Computed values

## N on O's site near the interface of amorphous Al2O3 on amorphous InGaZnO4, 6.5 Å into the amorphous InGaZnO4 from interface 1
HSE06 results
remark: one site in one model; the glass itself may hold the carrier; includes a wider rearrangement of the stack; an unsure charge correction; its depth differs with its charge; this method missed its lab check
ε(+5/+3) − E_VBM, a-InGaZnO₄: 2.17 eV
ε(+5/+2) − E_VBM, a-InGaZnO₄: 2.13 eV

## (C_O + H) near the a-SiO₂/a-InGaZnO₄ interface (model 2), 1.9 Å deep in a-InGaZnO₄, measured from interface 1
HISS results
remark: one site in one model; one charge is only metastable; the glass itself may hold the carrier; the passivant doesn't stay bonded at the defect; includes a wider rearrangement of the stack; an unsure charge correction; its depth differs with its charge; the same calculation in HSE06 missed its lab check
ε(+7/+5) − E_VBM, a-InGaZnO₄: 3.76 eV

## C on O's site near the interface of amorphous HfO2 on amorphous InGaZnO4, 6.1 Å into the amorphous InGaZnO4 from interface 1
r2SCAN results
remark: one site in one model; one charge is only metastable; the glass itself may hold the carrier; includes a wider rearrangement of the stack; an unsure charge correction; the same calculation in HSE06 missed its lab check
ε(+6/+4) − E_VBM, a-InGaZnO₄: 2.34 eV